Calculated properties

| Crystal | System | Theory | Strain energy [meV atom⁻¹] | avg. in-plane stress (+ = tension) [GPa] |
|---|---|---|---|---|
| 4H-SiC | (0001) plane strained biaxially by +2.25%, remaining dimensions unchanged | LDA | 19.11 | 12.76 |